DFT results

Crystal & Symmetry & Case & Theory & Remark & Result \\
\hline
FeSi-type AuBe(001) surface & - & 9.3 Å thick & r2SCAN & - & surface energy σ 1.2 J/m2 \\
PbSi5 & No. 156 & Ga dopant on a Pb site (Ga_Pb), 1 of 4 replaced & LDA & doubtful: it includes the strain energy of another functional's geometry & substitution energy -1.2 eV \\